First-principles data

Compound, Symmetry, Case, Functional, Remark, ΔE_sub [eV]
Sc3RuAl3Sn2, P-62m, "Lu substituting for Sc, 1 in 9", PET-MAD-S 1.6 (machine-learned potential), -, -0.06
ZnMg3O4, "P-43m, no. 215", "point defect Cl_{O}, 1 out of 16", r2SCAN+D3(BJ), doubtful: it includes the strain energy of another functional's geometry, 4.01
delafossite silver indium oxide, "R-3m, no. 166", "point defect Au_{In}, 1 out of 7", PBEsol, -, 5.01
Ga2PdRhLa, "I-4m2, no. 119", "point defect Li_{Pd}, 1 out of 5", HSE06, -, 1.51
Sc2GaAlN4, Pm, "Zn substituting for Ga, 1 in 4", r2SCAN+rVV10, doubtful: it includes the strain energy of another functional's geometry, 2.63
CuSn3O4, -, "point defect P_{O} (next to 4 Sn) in a sheet, 1 out of 16", LDA, doubtful: it includes the strain energy of another functional's geometry, 5.48
zirconium monosulfide, "I4_1md, no. 109", "point defect Bi_{Zr}, 1 out of 18", MS1, doubtful: it includes the strain energy of another functional's geometry, 4.66
ZrReSe4, -, "Bi substituting for Re in a sheet, 1 in 6", r²SCAN, -, 0.02
AlSr2GeAs, "P-1, no. 2", "point defect Si_{Ge}, 1 out of 6", r2SCAN+SOC, doubtful: it includes the strain energy of another functional's geometry, 0.47
Sc2Si3, "Fdd2, no. 43", "point defect Lu_{Sc}, 1 out of 12", rev-vdW-DF2, doubtful: it includes the strain energy of another functional's geometry, 0.14
Ir2Ca2O7, "I4_1/amd, no. 141", "point defect N_{O} (next to 2 Ir), 1 out of 28", HSE06, -, 1.91
NaGeSb, "P6_3mc, no. 186", "point defect Sn_{Sb}, 1 out of 8", PBEsol+D3(BJ), doubtful: it includes the strain energy of another functional's geometry, 0.21
WRh3, P63/mmc, "Si substituting for Rh, 1 in 18", MS-B86bl, doubtful: it includes the strain energy of another functional's geometry, 0.05
BiAgCa, "Cmc2_1, no. 36", "point defect Cd_{Ag}, 1 out of 8", LDA, doubtful: it includes the strain energy of another functional's geometry, 0.63
Ga6InAs7, "Cm, no. 8", "point defect Bi_{As} (site 5 of 7), 1 out of 21", PBEsol, -, 1.01
Sn5S4Se6, P3m1, "In substituting for Sn (site 4 of 5), 1 in 15", LDA, doubtful: it includes the strain energy of another functional's geometry, 0.39
L10 PtCo, -, "point defect Sn_{Pt}, 1 out of 16", PET-OMat-S (machine-learned potential), -, 0.26
MoCu2Se4, "I-42m, no. 121", "point defect W_{Mo}, 1 out of 5", SevenNet-0 (machine-learned potential), doubtful: it includes the strain energy of another functional's geometry, 0.09
Hf2Zr2S3Se5, Pm, "Ta substituting for Zr (next to 1 S and 5 Se), 1 in 4", PET-OMat-S+D3(BJ) (machine-learned potential), -, 1.69
MnFe2Pt2Ni, P2/m, "Ag substituting for Pt, 1 in 16", PBEsol, -, 1.51
Cs2MoF6, P-3m1, "K substituting for Cs, 1 in 6", PBEsol, -, 0.26
Pt2B, P63/mmc, "Mg substituting for Pt, 1 in 16", optB88-vdW, doubtful: it includes the strain energy of another functional's geometry, -1.39
cobalt(II) selenide, "R3m, no. 160", "point defect Bi_{Se}, 1 out of 15", SOGGA, doubtful: it includes the strain energy of another functional's geometry, 1.34
TiHfS2Se2, "C2/m, no. 12", "point defect N_{S}, 1 out of 12", PET-MAD-S 1.6+D3(BJ) (machine-learned potential), -, 1.03